{"formula": "VMoSeTe3", "sg": "P3m1, trigonal", "xc": "PBEsol+SOC", "density of states within about 0.4 eV of the Fermi level [states/eV per atom]": 0.433, "largest spin moment on one atom [μB]": 0.914, "largest orbital moment on one atom, in size [μB]": 0.003}